DFT results

Within r²SCAN-L, AlZnIr2 (P4/mmm) is found to have a V/N of 13.7 Å3/atom.
Pd5ZnV2 (I4/mmm) was studied in DFT-r2SCAN, where its V/N equals 14.6 Å3/atom.
Within DFT-PBEsol, PbCu2Ge3As6 (P1) is found to have a V/N of 23.0 Å3/atom.
Within DFT-PBEsol, HgZnTe2 (P3m1) (+1.5% biaxial strain in the (11-20) plane) is found to have a V/N of 31.7 Å3/atom.
PdNb2C (R-3m) was studied in DFT-HSE06, where its V/N equals 14.2 Å3/atom.
Within MACE-MPA-0 (machine-learned potential), InBaLiSb2 (I-4m2) is found to have a V/N of 31.0 Å3/atom.
Within DFT-PBEsol, Cd4S3Te (Cm) is found to have a V/N of 26.9 Å3/atom.
Within DFT-r2SCAN, Sn2Pb2SeTe3 (R3m) (-0.5% biaxial strain in the (0001) plane) is found to have a V/N of 32.3 Å3/atom.
magnesium metastannate (Cmcm) was studied in DFT-PBEsol, where its V/N equals 10.9 Å3/atom.
Within DFT-HSE06, MoLuO4Br (P-1) is found to have a V/N of 17.4 Å3/atom.
CaBr2Cl2 (P-1) was studied in DFT-r2SCAN, where its V/N equals 29.7 Å3/atom.
Within PET-MAD-S 1.6 (machine-learned potential), Ge6S3Se2Te (C2/m) is found to have a V/N of 22.9 Å3/atom.